DFT results

Compound, System, Theory, Remark, ΔEB(In 3d) with respect to the pristine-film In average [eV]
InGaZnO4 in a low-density amorphous state at 4.75 g/cm³, "In atom (with a share of the trapped electrons; neighbours O at 2.14, 2.16, 2.45 and 2.48 Å; nearest metal In at 2.97 Å; 2.95 Å from the defect) at interstitial H (charge -1; as a hydroxyl; nearest metals Zn at 2.5 Å, In at 2.8 Å, Ga at 2.9 Å, In at 2.9 Å and Ga at 3.5 Å)", HSE06 ΔSCF on r²SCAN geometries, "not checked against measurements; a learned potential made the glass; it may ionize in a larger cell; metals trap two of the electrons, and in HSE06 such forms are almost never as stable as charge +1; includes a lasting rearrangement of the glass; without the cell's charged background, about 0.2 eV higher per unit of positive charge", -0.81